Computed values

With PBEsol + defect scattering theory, we obtain for off-center Cl on Al's site in Zr4Al3 (P6/mmm) (remark: not checked against measurements; it's magnetic in only some functionals) an average residual resistivity per at.% over crystal directions, dilute limit of 37.0 μΩ cm per at.%.

Calculations on H₂(a) + O(a) → OH(a) + H(a) on Mo(111) with optB88-vdW//rev-vdW-DF2 (remark: the same calculation in rev-vdW-DF2 missed its lab check) yield an E_a relative to separately adsorbed reactants of 0.46 eV.

With rev-vdW-DF2//r2SCAN+rVV10, we obtain for RuO4 adsorbed on a full inhibitor layer of hexanethiol (bound by HexSH → C6H13S* + ½ H2; 5.7 per nm²) on Ru(0001) (clean surface) (A = 1.57 nm² per cell) (remark: not checked against measurements; the adsorbed precursor is ionized, so this holds only at about one per cell) an adsorption energy for molecular (undissociated) adsorption, negative if favourable of -0.94 eV.

With r2SCAN+rVV10, we obtain for a top Hf atom (originally bonded to already come out onto the surface, 6.3 Å from its site, and has 6 F) carrying 1 CH3COO (the surface has 1 F fewer) on fluorinated monoclinic HfO2(-111), with 18.3 F per nm² (in a rebuilt form of the surface, 1.31 nm² cell) (remark: a state may be metastable; the surface has many rebuilt forms, and lower ones may exist; the surface is metastable, as it has a lower form) a net Bader charge on the Hf atom of 2.86 e, a summed ligand Bader charge of -0.63 e, a Δz of the Hf atom (positive outward) of -0.56 Å, a d_min(Hf–surface) of 2.13 Å and a remaining surface coordination of the Hf atom, ligands excluded of 3.